First-principles data

crystal & symmetry & system & functional & remark & calculated band gap [eV] \\
\hline
SeO2 & Aea2 & - & HISS+SOC & - & 3.15 \\
InHgBi2Sb2 & Pm & - & r²SCAN+SOC & - & 0.00 \\
AgZr3 & P-6m2 & - & DFT (PBEsol) & - & 0.00 \\
In7N2P4As & R3m & - & hybrid DFT (HSE06) & - & 0.00 \\
Na4AgI5 & Immm & - & DD-RSH-CAM & - & 4.75 \\
Na2ScAsS4 & P2/m & lattice fixed to that of Na2ScSbS4 & hybrid DFT (HSE06) & - & 2.04 \\
Ba2Cd2Cu4ZnHg & C222 & - & hybrid DFT (HSE06) & - & 0.00 \\
MgCdGe2Bi2As2 & C2 & - & r²SCAN0 & doubtful: the run may have ended in a false, metastable or unconverged electronic or spin state & 0.28 \\
Al6AsPS4 & C2/m & lattice fixed to that of Sc6AsPS4 & hybrid DFT (HSE06) & - & 0.00 \\
Cd3SeTe2 & P-3m1 & - & hybrid DFT (HSE06) & - & 0.00 \\
Sc2TiN2 & R-3m & on the lattice of Sc2ZrN2 & hybrid DFT (HSE06) & - & 0.00 \\
AlGaN2 & P-4m2 & (2,2) superlattice & GW (G0W0@HSE06) & - & 4.76 \\
Ba3Hf2O7 & I4/mmm & biaxial ε∥ = +1.5%, (100) plane & DFT (PBEsol) & - & 3.56 \\
Pt5Zn & P4/mmm & - & HSEsol & - & 0.00 \\
K2SiGeH6 & Pm & - & mBJ & - & 3.31 \\
Sc5AlN6 & P2/m & - & LDA (VWN) & doubtful: the gap is so narrow that the bands may be crossed or inverted & 0.05 \\